Calculated properties

NiPtCoFe (space group Pmmm, orthorhombic), +0.75% biaxial strain in the (001) plane by SevenNet-l3i5 (machine-learned potential) → strain energy 1.250 meV per atom, mean biaxial stress (tension positive) 2.134 GPa
HfZrO4 (space group P-4m2, tetragonal), +2% biaxial strain in the (001) plane by rev-vdW-DF2 → strain energy 15.73 meV per atom, mean biaxial stress (tension positive) 10.95 GPa
Cd4S3Se (space group Pmm2, orthorhombic), +1.6% biaxial strain in the (001) plane by PBEsol → strain energy 1.736 meV per atom, mean biaxial stress (tension positive) 0.726 GPa
WSiC2 (space group P63mc, hexagonal), -3% biaxial strain in the (0001) plane by MACE-MPA-0 (machine-learned potential) → strain energy 24.50 meV per atom, mean biaxial stress (tension positive) -12.41 GPa
titanium monoaluminide (space group P4/nmm, tetragonal), -0.5% uniaxial strain along [100] by MEAM (force field) → strain energy 0.183 meV per atom, uniaxial normal stress (compression negative) -0.700 GPa
KNbH3 (space group Pm-3m), +1% biaxial strain in the (111) plane by PBEsol → strain energy 0.683 meV per atom, mean biaxial stress (tension positive) 1.404 GPa
tetragonal SrC2 (space group I4/mmm), +3% uniaxial strain along [001], other dimensions held by PBE → strain energy 6.998 meV per atom, uniaxial normal stress (compression negative) 4.270 GPa
Be2HgCdS4 (space group P3m1, trigonal), +0.75% uniaxial strain along [0001] by PBEsol → strain energy 0.449 meV per atom, uniaxial normal stress (compression negative) 1.005 GPa
chalcopyrite AgAlSe2 (space group I-42d), -3% biaxial strain in the (110) plane by PET-MAD-S 1.6 (machine-learned potential) → strain energy 11.53 meV per atom, mean biaxial stress (tension positive) -2.461 GPa
anatase titanium(IV) oxide, -2% biaxial strain in the (001) plane by PET-MAD-S 1.6+D3(BJ) (machine-learned potential) → strain energy 8.211 meV per atom, mean biaxial stress (tension positive) -5.757 GPa
TaWC2 (space group R-3m), -0.8% uniaxial strain along [1-100] by PET-OMat-S (machine-learned potential) → strain energy 0.806 meV per atom, uniaxial normal stress (compression negative) -3.151 GPa
BaBPF10 (space group P-62m, hexagonal), +1.5% biaxial strain in the (0001) plane, other dimensions held by PET-OMAD-S (machine-learned potential) → strain energy 1.468 meV per atom, mean biaxial stress (tension positive) 1.003 GPa